Calculated properties

amine-functionalized monoclinic HfO2(001) bearing 3.8 bridging NH2 and 3.8 bridging OH groups per square nanometer, intact adsorbed MeOH, adsorbed at a surface density of 0.95 × 10¹⁴ per cm² / r²SCAN on r²SCAN+rVV10 geometries (remark: the surface is metastable, as it has a lower form) / change in vacuum level on adsorption (after minus before): -0.51 eV